Computed values

## Cu2O(100) with 5.6 bridging OH/nm² (model of native copper oxide), isopropoxodimethylaluminium adsorbed, 1.43 nm² cell
rev-vdW-DF2//r2SCAN+rVV10 results
remark: not checked against measurements; includes a rearrangement of the surface
molecular E_ads, negative for exothermic adsorption: -1.49 eV

## organosilicate glass (SiCOH) with CH3/Si = 1 (Si22C22O33H66 model), one CO2 molecule, at one cell's lowest site, centred 2.42 Å from the nearest atom of the undisturbed glass, closest contact O to H 2.48 Å
PBE0-D3(BJ) on r2SCAN+rVV10 geometries results
remark: not checked against measurements; the glass is a bond-switching model
E(host + dissolved gas) − E(host) − E(free gas): -0.33 eV